Computed values

## surface reaction RuCl2(CO)3(ads) + AlH3(ads) → RuCl(CO)3(ads) + AlH3Cl(ads) on Ru(0001)
harmonic transition-state theory on optB88-vdW//rev-vdW-DF2 results
remark: the same calculation in rev-vdW-DF2 missed its lab check on barriers; the saddle has no imaginary mode on a rigid slab; the saddle is mainly another motion than the bond's breaking
log10 of the forward rate coefficient in s⁻¹ per surface site at 200 °C, for unit coverages of the reactants: 8.0
log10 of the forward rate coefficient in s⁻¹ per surface site at 300 °C, for unit coverages of the reactants: 8.7
log10 of the forward rate coefficient in s⁻¹ per surface site at 400 °C, for unit coverages of the reactants: 9.3
log10 of the site-normalized backward rate constant in s⁻¹ at unit coverages, 300 °C: -0.1